Formula, Symmetry, System, Functional, Remark, Result
gaseous GeMeEt, -, name: ethyl(methyl)germanium, r2SCAN-D4//ωB97X-D3(BJ), not checked against measurements, vertical IP 7.98 eV; adiabatic ionization potential 7.55 eV; vertical electron affinity EA_v 0.63 eV; adiabatic electron affinity (AEA) 0.75 eV; first VDE of the corresponding monoanion 0.78 eV
NbBr3* → NbBr2* + Br* on the Si-terminated NbSi2(10-12) surface, -, -, harmonic transition-state theory on rev-vdW-DF2, this method missed its lab check on barriers; the surface itself rearranges, "log10 k_f(200 °C) in s⁻¹ 9.0; log10 k_f(300 °C) in s⁻¹ 9.7; log10 k_f(400 °C) in s⁻¹ 10.2; log10(k_rev/s⁻¹) at 300 °C, per site at unit coverages 8.6"
monoclinic ZrO2, P21/c, Co on Zr's site, r2SCAN with HSE06 band edges, this method missed its lab check on levels, "ZPL (e⁻ capture at q = -1) 2.80 eV; Franck-Condon shift d_FC for capture of an electron by a center of charge -1 0.95 eV; ⟨ħω⟩ (e⁻ capture, initial q = -1) 59 meV; lower bound on the Huang–Rhys factor S for electron capture in charge state -1 16.1; classical energy barrier to non-radiative electron capture by the defect in charge state -1 0.89 eV; spectral width of the emission at T = 300 K (e⁻ capture, initial q = -1) 0.62 eV"
"2×1-reconstructed Si(001) with rebonded SB steps, otherwise H-terminated", -, "reaction SiH3Cl(g) → SiH3* + Cl* (dissociative adsorption) at the two atoms of the upper terrace's last dimer (bare Si and bare Si), surface supercell of 4.73 nm²", transition-state theory on HSE06-D3(BJ)//r2SCAN+rVV10 with a CCSD(T) cluster correction, r2SCAN+rVV10 missed its lab check on barriers, "log10(rate/s⁻¹) per free site from the gas at 1 Torr, 400 °C 1.1; log10(rate/s⁻¹) per free site from the gas at 1 Torr, 600 °C 1.3; log10(rate/s⁻¹) per free site from the gas at 1 Torr, 800 °C 1.5; log10(rate/s⁻¹) per free site from the gas at 1 Torr, 1000 °C 1.7; log10[k(400 °C)/s⁻¹], starting from the adsorbed state 9.4; log10[k(600 °C)/s⁻¹], starting from the adsorbed state 9.9"
an O vacancy with added H and F near the interface of amorphous Al2O3 on amorphous InGaZnO4, -, 1.2 Å into the amorphous Al2O3 from interface 1, r2SCAN, one site in one model; includes a wider rearrangement of the stack; a lower structure may be missing; not checked against measurements, binding energy (positive if bound) relative to a free H atom and a free F atom (charge +2 before and after) 7.35 eV; binding energy (positive if bound) relative to a free H atom and a free F atom (Fermi level at the VBM of amorphous InGaZnO4) 7.35 eV; binding energy (positive if bound) relative to a free H atom and a free F atom (Fermi level at mid-gap of amorphous InGaZnO4) 7.35 eV; binding energy (positive if bound) relative to a free H atom and a free F atom (Fermi level at the CBM of amorphous InGaZnO4) 7.35 eV
"transfer of SiH2 from adsorbed cyclo[C(CH2CH3)(SiH2)CHCHCHCH] to the (Ni,Si)-terminated (111) face of NiSi to leave an adsorbed EtCp ligand", -, -, rev-vdW-DF2, "this method missed its lab check; a lower path, on which other bonds change too, may exist", activation energy (E_a) relative to the adsorbed reactant state 0.96 eV
NbC, Fm-3m, "Cu migration by the vacancy mechanism, on C's site, paired with a vacancy of C", r2SCAN, not checked against measurements, solute–vacancy binding enthalpy at 0 K (positive when the pair is bound) -0.05 eV
the gas-phase dissociative electron attachment e⁻ + SiH2F → SiH2⁻ + F, -, -, r2SCAN-D4//ωB97X-D3(BJ), not checked against measurements, "E_th (thermochemical, 0 K) 4.29 eV"
"the aqueous conversion of [Co(NH3)(OH)(H2O)4]⁺ (octahedral, quartet) to [Co(NH3)(OH)(H2O)3]⁺ (trigonal bipyramidal, quartet)", -, balanced by liquid water, LC-ωPBE-D3(BJ)/SMD//B3LYP-D4 with no outer waters, not checked against measurements; a structure keeps a stray imaginary mode, standard free energy change ΔG° at 25 °C -4.2 kJ/mol
hydroxylated m-HfO2(-111) slab with 2.3 singly coordinated and 2.3 bridge-bonded OH groups per nm² of surface, -, "surface O atom (bonded to 2 Hf, and to Ru of the adsorbate; 0.7 Å below the adsorbate-free surface's top heavy atom) beside the adsorbed product of the step O-H* + Ru(EtCp)(dmpd) → O-Ru(EtCp)* + Hdmpd (dmpd = 2,4-dimethylpentadienyl), 0.76 nm⁻² coverage", r2SCAN ΔSCF on r2SCAN+rVV10 geometries, "its lab check passed, but had no case like this; the product may have lower forms", "O 1s core ionization energy (relative to the vacuum level of the surface with no adsorbate, calibrated using one experimental peak) 534.42 eV; O 1s binding energy shift relative to the substrate peak -0.78 eV; O 1s BE shift from the substrate line (initial-state part only) -0.61 eV; core-hole screening contribution to the O 1s BE shift relative to the substrate signal -0.17 eV"
reaction Ir(EtCp)(chd)* → Ir(cyclo[C(CHCH3)CHCHCHCH])(chd)* + H* on Ir(211) precovered with 7.7 O per nm², -, "1.82 nm² cell, chd: 1,3-cyclohexadiene", RPBE//rev-vdW-DF2, DFT didn't follow the whole path; it binds differently on the clean surface; the clean surface's value is doubtful, ΔE_TS relative to the clean surface (gas-phase reference for both) 4.38 eV
amorphous-phase Ga2O3, -, "Ga atom (neighbours O at 1.85, 1.87, 1.89, 1.97 and 2.12 Å; nearest metal Ga at 3.00 Å; 4.21 Å from the defect) at an O vacancy holding one H (charge 0; as H on metal; the missing O was bonded to 2 Ga; nearest metals Ga at 1.2 Å, Ga at 2.2 Å, Ga at 3.2 Å, Ga at 3.5 Å and Ga at 3.5 Å)", r2SCAN, a learned potential made the glass; this form is never the stable one in HSE06, s-channel spin population in the atom's projector augmented-wave sphere 0.001 electrons; p component of the local spin magnetization in the PAW sphere 0.001 electrons; n_d↑ − n_d↓ in the atom's PAW sphere 0.001 electrons
amorphous In-Ga-Zn-O (In:Ga:Zn = 3:1:2), -, "Ga atom (bonded to 4 O at 1.80 to 1.95 Å), defect-free, melt-quenched sample 7", LAK on r2SCAN geometries, such values missed their lab check; a learned potential made the glass, quadrupole interaction constant C_Q of the ⁷¹Ga nucleus 22.5 MHz
process HF + Ti(OH)3(OTiF3) → TiF4 + Ti(OH)4 in the aqueous phase, -, "1 M undissociated species in pure water, implicit solvent only", LC-ωPBE-D3(BJ)/SMD//B3LYP-D4, checked against only a few measurements; the continuum hydrates HF too weakly, Gibbs free energy change for the reaction at 25 °C -13.9 kJ/mol
Sc-doped tetragonal (P42/nmc) HfO2 with Sc on 12.5% of cation sites and compensating vacancies on 3.12% of O sites, -, "polar-phase (111) in-plane lattice, ε_∥ = 0%, this phase in its lowest-energy epitaxial orientation, single quasirandom Hf28Sc4O62 supercell", LDA, "the same calculation in r2SCAN+rVV10 missed its lab check; the tetragonal cell is distorted, and is tetragonal only on average", "⟨ε^S⟩, static relative permittivity 29.9; static ε_zz at fixed strain, z along the film normal and the fourfold axis at about 55° to z 27.1; smallest principal static relative permittivity, strain-clamped 20.9; intermediate principal static dielectric constant (strain-clamped) 31.7; highest principal component of the static clamped-strain permittivity 37.0"
bare Ru(0001), -, "(diethylamino)trimethylsilane adsorbed, 1.01 nm² cell", RPBE//r2SCAN+rVV10, not checked against measurements, energy change on adsorption of the intact molecule (negative if bound) 1.16 eV
amorphous In-Ga-Zn oxide (In:Ga:Zn = 2:1:2), -, "In atom (bonded to 5 O at 2.07 to 2.23 Å), defect-free, quenched sample 2", LAK on r2SCAN geometries, "such values missed their lab check, which had only other elements; a learned potential made the glass", ¹¹⁵In quadrupolar coupling constant C_Q 260 MHz
reaction Sc(acac)2* + H* → Sc(acac)* + Hacac* on Sc/Si-terminated ScSi(010) (axes c < a < b), -, "Hacac: acetylacetone (enol), acac: acetylacetonate", harmonic transition-state theory on optB88-vdW//rev-vdW-DF2, "the same calculation in rev-vdW-DF2 missed its lab check on barriers; the program warned about an electronic state; the saddle is only one stage's, and another may be higher; DFT didn't follow the whole path", "log10 of the forward rate coefficient in s⁻¹ per surface site at 200 °C, for unit coverages of the reactants -20.0; log10 of the forward rate coefficient in s⁻¹ per surface site at 300 °C, for unit coverages of the reactants -14.2; log10 of the forward rate coefficient in s⁻¹ per surface site at 400 °C, for unit coverages of the reactants -10.0; log10(k_rev/s⁻¹) at 300 °C, per site at unit coverages 10.9"
Al2O3 on (0001) GaN, -, "O vacancy (charge 0; 0.8 Å into the amorphous Al2O3 from the interface at the Ga face (0001) of GaN; nearest its centre are Al at 1.5 Å, Ga at 1.6 Å and Al at 2.1 Å) in a stack", PBEsol on HSE06 geometries, atoms' shifts narrowly missed their lab check; one small model of the interface; the glass has partly ordered, "defect-induced initial-state ΔE_B(Al 2p) for one atom at a distance of 3.4 Å from the defect center -0.04 eV; initial-state contribution to the defect-induced Ga 2p binding-energy shift ΔE_B, averaged over 2 atoms at a distance of 3.5 Å from the defect center -0.04 eV; defect-induced initial-state ΔE_B(O 1s) for one atom at a distance of 3.6 Å from the defect center -0.11 eV"
zinc blende GeSi, -, "H at an interstitial site, ordered model, q = -1", PBEsol, "from a small supercell, whose images affect the defect strongly", d(H–Ge) for the 4th–6th nearest Ge atoms 2.94 Å; H–Ge stretching force constant for the 4th to 6th nearest Ge atoms 0.2 eV/Å²
gas-phase dissociative ionization e⁻ + Ir(OMe)2 → Ir(OMe)⁺ + OCH3 + 2 e⁻, -, -, r2SCAN-D4//ωB97X-D3(BJ), not checked against measurements; a ground state's spin is unsure, "E_th (thermochemical, 0 K) 11.83 eV"
H2S adsorbed on bare Re(0001), -, "coverage 0.95 per nm², reacted: split into S (on Re) and 2 × H (on Re), 2 S-H bonds opened", r2SCAN+rVV10, this method missed its lab check; other products may be lower, reactive adsorption energy relative to the gas-phase molecule (negative = exothermic) -4.41 eV
the gas-phase dissociative electron attachment e⁻ + Fe(O2CH)2 → Fe(O2CH) + O2CH⁻, -, -, PBE0-D3(BJ)//ωB97X-D3(BJ), not checked against measurements; a ground state's spin is unsure, "E_th (thermochemical, 0 K) 1.43 eV"
rhombohedral (R3m) InGaZnO4 in which 4% of the Ga is replaced by Sb ([Sb] = 4.9×10²⁰ cm⁻³), -, "Ga and Zn on separate crystal planes, periodically arranged neutral dopants, cell fixed to the undoped r2SCAN one, spin-orbit interaction omitted", TASK on r2SCAN geometries, not checked against measurements, "VBM energy of the doped crystal relative to the pristine VBM, after alignment at the host cores -0.001 eV; unfolded spectral weight of the valence band maximum 99 %; Sb character at the top of the valence band 0.0 %"
alpha-gallium nitride, -, "F at an interstitial site, charge -1, atom: N with 4 Ga at 1.91 to 2.00 Å and 1 F at 2.43 Å, 2.4 Å from the defect", r2SCAN ΔSCF, such values missed their lab check, ΔE_B(N 1s) relative to the perfect crystal -0.78 eV; initial-state contribution to the N 1s core-level shift relative to the perfect crystal -0.81 eV; ΔE_B(N 1s) due to final-state effects (vs. the pristine host) 0.03 eV
non-crystalline In-Zn oxide of metal composition In:Zn = 1:1, -, "Zn atom (bonded to 4 O; 3.17 Å from the defect) (the lower in coupling of 2 such) at an O vacancy holding two H (charge +2; as one H on metal and a hydroxyl; the missing O was bonded to 3 In and 1 Zn; nearest metals Zn at 1.9 Å, In at 2.2 Å, In at 2.2 Å, In at 2.7 Å and Zn at 3.3 Å)", LAK on r2SCAN geometries, such values missed their lab check; a learned potential made the glass; the structure isn't a minimum in HSE06, zinc-67 quadrupolar coupling C_Q -18.6 MHz
amorphous In-Ga-Zn-O (In:Ga:Zn = 1:2:1), -, "O atom (bonded to 2 Ga and 1 Zn; 3.30 Å from the defect) at interstitial H (charge +1; as a hydroxyl; nearest metals Ga at 2.3 Å, Zn at 2.4 Å, Ga at 2.5 Å, Zn at 2.7 Å and Ga at 2.9 Å)", HSE06 on r2SCAN geometries, such values missed their lab check; a learned potential made the glass, ¹⁷O QCC (C_Q) 5.70 MHz
"methylated amorphous SiO2 (a model of SiOCH), with 2.8 Si-CH3 and 1.4 OH per nm²", -, "reaction [C5H7O2]* + MoO2Cl2 → Cl* + [C5H7O2]MoO2Cl* at a full inhibitor layer of acetylacetone (enol) (bound by Hacac + OH* → C5H7O2* + H2O; 0.7 per nm²), 1.45 nm² cell, gas at 10 Pa", transition-state theory on optB88-vdW//r2SCAN+rVV10, "not checked against measurements; from a constrained structure, not a true saddle; one patch of a glass that a learned potential made; the slab may have a lower form; with estimated vibrations", "log10 of the first-order rate constant for reaction of the adsorbed species, in s⁻¹, at 400 °C -3.9"
aqueous cleavage of the Si-Si bond of Si(AsH2)(SiH3)(OH)-SiH3 (a cluster model of silicon with arsenic) by F⁻, -, "extra explicit waters: 3, etchant: 1 M, mechanism: associative", PBE0-D3(BJ)/SMD//B3LYP-D4, this method missed its lab check; the change with temperature is unreliable, decadic logarithm of the Eyring–Polanyi rate per bond in s⁻¹ at 80 °C with etchant at 1 mol dm⁻³ 0.0
isolated neutral Be–In diatomic system, -, "lowest electronic state found, head-on collision, vs. center-of-mass energy", scalar-relativistic r2SCAN, not checked against measurements, r_min at 1000 eV 0.3658 Å; r_min at 3000 eV 0.2279 Å
amorphous-phase InGaZnO4, -, "Ga atom (with a share of the trapped electrons; neighbours O at 1.84, 1.97 and 2.02 Å; nearest metal Zn at 2.58 Å; 1.48 Å from the defect) at an O vacancy holding one H (charge -1; as H on metal; the missing O was bonded to 1 In and 2 Ga; nearest metals Ga at 1.5 Å, Zn at 1.6 Å, Zn at 2.3 Å, Ga at 2.5 Å and Ga at 3.0 Å)", LAK on r2SCAN geometries, "such values missed their lab check; a learned potential made the glass; metals trap two of the electrons, and in HSE06 such forms are almost never as stable as charge +1", quadrupole interaction constant C_Q of the ⁷¹Ga nucleus -30.9 MHz; quadrupole asymmetry parameter η 0.53
aqueous half-reaction [Co(C2H3N3)(H2O)5]³⁺ + e⁻ ⇌ [Co(C2H3N3)(H2O)5]²⁺, -, "ligand, in any protonation state: 1,2,4-triazole", ωB97M-V/SMD//B3LYP-D4 with no outer waters and a literature proton hydration energy, this method missed its lab check; the method's mean absolute error on like measurements is 0.49 V, standard electrode potential relative to the standard hydrogen electrode (SHE) 2.59 V